DFT results

## gas-phase reaction Ti(NEtMe)4 + H2 → TiH(NEtMe)3 + HNEtMe
ωB97M(2)//PBE0-D3(BJ) results
remark: not checked against measurements
reaction enthalpy at 298 K: 86.6 kJ/mol

## amorphous HfO2 with 6.7 OH per 100 Å² of surface, reaction MoO2Cl2 → MoO2Cl* + Cl* at a full inhibitor layer of butanethiol (bound by BuSH + OH* → C4H9S* + H2O; 3.3 per nm²), 1.19 nm² cell, gas at 10 Pa
transition-state theory on optB88-vdW//r²SCAN+rVV10 results
remark: not checked against measurements; from a constrained structure, not a true saddle; one patch of a glass that a learned potential made; with estimated vibrations
lg(k/s⁻¹) for the reaction starting from the adsorbed state, 400 °C: 8.5

## reaction Mo(CH2CHCH2)Cp(CO)2* → MoCp(CO)2* + CH2CHCH2* on Mo(110) precovered with 1.1 (Cp) per nm², 1.75 nm² cell
r²SCAN+rVV10//rev-vdW-DF2 results
remark: the same calculation in rev-vdW-DF2 missed its lab check on clean surfaces' barriers; the saddle has no imaginary mode on a rigid slab; the clean surface's value is doubtful
change in transition-state energy from the clean surface, with both energies relative to the gas: 0.00 eV

## porous methylated silica glass (SiCOH) containing two CH3 groups per three Si (modeled by Si27C18O45H54), one Ne atom, at one cell's bottleneck, centred 2.89 Å from the nearest atom of the undisturbed glass, closest contact Ne to O 2.94 Å
r²SCAN+rVV10 results
remark: not checked against measurements; the glass is a bond-switching model; a lower path may be missing
bottleneck energy of the easiest permeation path through the glass, relative to the permeant in vacuum: -0.08 eV
migration energy E_m (deepest site to the peak of the lowest-barrier path across the glass): 0.03 eV
change in the permeation barrier due to zero-point motion: 0.01 eV

## cubic RuSi (Pm-3m), 0.2 at.% excess Ru
RPBE + dilute-defect thermodynamics results
remark: the same calculation in r2SCAN missed its lab check on diffusion in compounds
apparent activation energy for diffusion by the Ru vacancy mechanism at 300 °C, including vacancy formation and migration: 4.97 eV
apparent activation energy for diffusion by the Si vacancy mechanism at 300 °C, including vacancy formation and migration: 1.77 eV
total effective activation energy Q for diffusion by the Ru antisite/vacancy defect pair at 300 °C, sum of formation and migration terms: 4.45 eV
total effective activation energy for diffusion by vacancy pairs (divacancies) at 300 °C, formation plus migration: 3.72 eV

## Os(0001)
r²SCAN+rVV10 results
work function Φ: 5.5 eV

## zinc-blende GeSi (F-43m), Nb on Ge's site, ordered model, charge +1, Nb relaxed off the site, no free-carrier scattering, 1e20 defects/cm³
r²SCAN + T-matrix and Boltzmann transport results
remark: this method missed its lab check on dopants that give free carriers; the real, disordered material conducts heat much less well
phonon thermal conductivity at 300 K with the defect's mass mismatch but unchanged force constants: 112 W/m-K
lattice thermal conductivity κ_L at 300 K including only the force-constant perturbation of the defect: 46.5 W/m-K

## subsurface interstitial P under the Al/Sc-terminated Al3Sc(111) surface, 1.1 P atoms/nm², most stable site up to 2.15 Å deep
rev-vdW-DF2 results
remark: a host atom moved far off its site; metastable, as a structure with a displaced host atom lies over 1 eV lower
height of the phosphorus atom over the uppermost atoms of the pristine surface: -1.88 Å
r(P–nearest Al): 2.35 Å
r(P–nearest Sc): 2.70 Å
partial charge on P from Bader analysis: -2.35 e

## Σ19 (116)[1-10] symmetric tilt grain boundary in CsCl-type RhAl
PBEsol results
remark: not checked against measurements
GBE (grain boundary energy): 1.302 J/m²

## Hhfac adsorbed on Ru(0001), Hhfac: hexafluoroacetylacetone (enol)
detailed balance with unit sticking on optB88-vdW//rev-vdW-DF2 results
remark: the same calculation in rev-vdW-DF2 missed its lab check on binding energies
desorption rate constant at 200 °C, log10(k/s⁻¹): -4.9
desorption rate constant at 300 °C, log10(k/s⁻¹): -0.7
desorption rate constant at 400 °C, log10(k/s⁻¹): 2.2

## tetragonal As2CaNi2 (I4/mmm), r2SCAN structure
HSE06 + Boltzmann transport with a constant mean free path results
remark: not checked against measurements
orbital contribution to the transverse MR ratio (3-axis avg., B·λ = 100 T·nm): 0.70 %
orbital contribution to the transverse MR ratio (3-axis avg., B·λ = 1000 T·nm): 21 %
orbital contribution to the longitudinal magnetoresistance at Bλ = 100 T nm, averaged over x, y and z: 0.18 %
orbital contribution to the longitudinal magnetoresistance at Bλ = 1000 T nm, averaged over x, y and z: 6.9 %

## aqueous cleavage of the Ti-N bond of Ti(NH2)3-NHTi(NH2)3 (a cluster model of a nitrogen-rich nitride of Ti) by water, 3 further explicit waters, in pure water, hydrolysis
LC-ωPBE-D3(BJ)/SMD//B3LYP-D4 results
remark: this method missed its lab check; the change with temperature is unreliable; the metal has fewer neighbors than in many solids, so may react far more easily than its film; the metal may hold too few waters; ωB97M-V's barriers on metals are below measured ones; forms with a further bridge, which can be much lower, were left out
log10 k (Eyring, per bond, k in s⁻¹, 80 °C, pure water): 8.1
log10 k (Eyring, per bond, k in s⁻¹, 160 °C, pure water): 9.0

## α-PbO2-type TiO2 with 1 In and 1 V both substituting for Ti per 8 formula units, lowest arrangement found, stress-free
r²SCAN+rVV10 results
remark: this method missed its lab check; these methods wrongly put other TiO2 phases below rutile; the α-PbO2-type cell's phonons weren't tested
ΔE_tot w.r.t. the rutile-type phase: -55.9 meV per formula unit

## polar orthorhombic (Pca21) ZrO2 with Gd on 3.12% of the cation sites and Ta on 3.12% of the cation sites, stress-free, one quasi-random Zr30GdTaO64 cell
r²SCAN+rVV10 results
remark: not checked against measurements
orientationally averaged ε_∞: 5.06

## SiO2 (amorphous, surface OH: 4.1 nm⁻²), band of the O-H stretch of hydrogen-bonded OH bonded to Si (the lower in wavenumber of 2 such; one mode per cell) at the reacting site before the step O-H* + SiH3(NiPr2) → O-SiH3* + HNiPr2, 1.5 nm² cell
r²SCAN+rVV10 results
remark: such values missed their lab check in r2SCAN+rVV10; one small patch, and a learned potential made the glass; rough for a hydrogen-bonded group
band position with Morse anharmonic correction: 3277 cm-1

## polar orthorhombic (Pca21) Hf0.5Zr0.5O2, clamped to the polar phase's (111) plane at +2% biaxial strain, in its own lowest orientation, one quasi-random Hf16Zr16O64 cell
HSE06 on r²SCAN+rVV10 geometries results
remark: not checked against measurements
film energy relative to the polar orthorhombic phase (Pca2_1) film: 0.0 meV per formula unit